Computed values

Formula  Symmetry  Functional  Lattice parameter a [Å]  b-axis length [Å]  Lattice parameter c [Å]
V4Zn2O9  P1  PBE+U  5.106  5.186  13.88